Simulation summary

[RuF₂(OH)₃(H₂O)]⁻(aq), oct., spin mult. 3 by B3LYP-D4/C-PCM with 12 explicit outer waters -> average Ru–F bond length 2.001 Å, Ru–O(H) bond length (avg.) 1.946 Å, average Ru–OH₂ bond length 2.082 Å, n_HB donated to outer-shell waters 5, number of solute–outer water hydrogen bonds with the solute as acceptor 9
[RuF₆]²⁻ dissolved in water, oct., spin mult. 3 by B3LYP-D4/C-PCM with 12 explicit outer waters -> average Ru–F bond length 1.938 Å, n_HB donated to outer-shell waters 0.00, number of solute–outer water hydrogen bonds with the solute as acceptor 6
[RuF₂(OH)(H₂O)₃] in aqueous solution, doublet state, octahedral geometry by B3LYP-D4/C-PCM with 12 explicit outer waters -> average Ru–F bond length 2.010 Å, Ru–O(H) bond length (avg.) 1.970 Å, average Ru–OH₂ bond length 2.104 Å, n_HB donated to outer-shell waters 6, number of solute–outer water hydrogen bonds with the solute as acceptor 5
[RuOF₄(H₂O)] in aqueous solution, oct., spin mult. 3 by B3LYP-D4/C-PCM with 12 explicit outer waters (remark: spin-contaminated) -> average Ru–F bond length 1.893 Å, average Ru–O(oxo) bond length 1.693 Å, average Ru–OH₂ bond length 1.989 Å, n_HB donated to outer-shell waters 2, number of solute–outer water hydrogen bonds with the solute as acceptor 2